{"formula": "α-cristobalite SiO2(101) with a single-silanol density of 4.9 nm⁻²", "case": "band of the antisymmetric C-H stretch of CH3 bonded to O (6 modes per cell) at the reacting site before the step O-Hf(OMe)3* + H2S → O-Hf(OMe)2(SH)* + MeOH (earlier: Hf(OMe)4 monomer binds at O-H and loses OMe as MeOH), 1.6 nm² supercell", "xc": "r2SCAN+rVV10", "remark": "not checked against measurements", "integrated IR absorption intensity per cell, polarised along the surface normal [km/mol]": 41}